[DFT-PBE] O6TeTl6 (R-3): directionally averaged hole effective mass (harmonic mean) = 0.989 mₑ
[DFT (LDA)] Sc3AlB2N6 (Cm) (remark: doubtful): directionally averaged hole effective mass (harmonic mean) = 2.336 mₑ
[DFT-PBEsol] Sr2ZrTiO6 (Pmm2) (remark: doubtful): directionally averaged hole effective mass (harmonic mean) = 1.431 mₑ
[r²SCAN+rVV10] Na3LiO2 (Pn-3m) (remark: doubtful): directionally averaged hole effective mass (harmonic mean) = 4.532 mₑ
[DFT-PBEsol] ScPO4 (I-4) (remark: doubtful): directionally averaged hole effective mass (harmonic mean) = 2.018 mₑ
[DFT-PBEsol] La8N4S3Se3 (Pm), -0.75% (001) biaxial strain: directionally averaged hole effective mass (harmonic mean) = 1.030 mₑ, strain energy = 0.937 meV atom⁻¹, mean biaxial stress (tension positive) = -0.774 GPa
[WC] alpha-O2Te (P41212), uniaxial [110] strain of -3.6%: directionally averaged hole effective mass (harmonic mean) = 1.799 mₑ, strain energy = 7.683 meV atom⁻¹, uniaxial normal stress (compression negative) = -4.960 GPa
[DFT-PBE] Cd3SSe5Zn3 (P3m1): directionally averaged hole effective mass (harmonic mean) = 0.285 mₑ, G_VRH = 19.33 GPa, Young's modulus (Voigt–Reuss–Hill average) = 51.45 GPa, elastic stiffness coefficient c11 = 75.77 GPa, elastic stiffness coefficient c12 = 38.62 GPa
[r²SCAN+D3(BJ)] gamma-N4Si3, +1.5% (001) biaxial strain (remark: doubtful): directionally averaged hole effective mass (harmonic mean) = 0.763 mₑ
[DFT (LDA)] BiMnS3 (C2/m), +1.5% biaxial strain in the (010) plane: directionally averaged hole effective mass (harmonic mean) = 0.701 mₑ, maximum atom-resolved spin moment = 2.926 μ_B
[DFT-PBEsol] Te3MoO12 (Im-3m) (remark: doubtful): directionally averaged hole effective mass (harmonic mean) = 1.238 mₑ
[optB88-vdW] Ge4SSeTe2 (Pm): directionally averaged hole effective mass (harmonic mean) = 0.259 mₑ, G_VRH = 19.03 GPa, Young's modulus (Voigt–Reuss–Hill average) = 48.01 GPa, polycrystalline Poisson's ratio ν (Hill average) = 0.262